DFT results

Q: What does r2SCAN ΔSCF on r2SCAN+rVV10 geometries give for a surface W atom (bonded to 10 W, and to Si of the adsorbate; level with the adsorbate-free surface's top heavy atom) beside intact adsorbed SiH2Cl2 on bare W(110) surface (adsorbed at a surface density of 0.88 × 10¹⁴ per cm²) (remark: its lab check passed, but had no case like this; at best metastable, as a reacted form is lower)?
A: The W 4f7/2 core-level binding energy (CLBE, Fermi-level reference, aligned to one measured peak) is 31.20 eV, the W 4f7/2 binding energy shift relative to the substrate peak is -0.19 eV, the W 4f7/2 CLS in the initial-state approximation, relative to the substrate peak is -0.02 eV and the ΔBE_final(W 4f7/2) vs. substrate peak is -0.17 eV.